Calculated properties

monoclinic InOCl2 [C2/m]
functional: rev-vdW-DF2
mass per unit volume: 3.01 g cm⁻³

tetragonal EuS2 [I4/mcm]
functional: r²SCAN
remark: the magnetic order is undecided
total magnetic moment per atom: 2.33 μ_B/atom

ReO3-type scandium fluoride
functional: r²SCAN
mass per unit volume: 2.59 g cm⁻³
formation energy with respect to competing phases: -4220 meV/atom
cohesion energy: 5.92 eV/atom
measured: density 2.5 g/cm³, cohesive energy 5.86 eV per atom (heats of formation)

rhombohedral Sn2SeI2 [R-3m]
functional: rev-vdW-DF2
mass per unit volume: 5.41 g cm⁻³
formation energy with respect to competing phases: 13 meV/atom